crystal & space group & case & functional & remark & result \\
\hline
diamond cubic Si & - & nearest-neighbor S$_{Si}$–Al$_{Si}$ pair, charge 0, spin 1/2, about Cs symmetry, nucleus: Al with 3 Si at 2.41 to 2.42 Å and 1 S at 2.43 Å, part of the defect, 4.07 Å from the atom with the most spin & r²SCAN on HSE06 geometries & the isotropic part lacks core polarization & isotropic ²⁷Al hyperfine coupling a 2.50 MHz; axial ²⁷Al hyperfine coupling b (A∥ = a + 2b) 1.02 MHz \\
Ir & Fm-3m & shear displacement of 1/2[1-10] across the (111) slip plane & r²SCAN & - & slip vector length 2.719 Å \\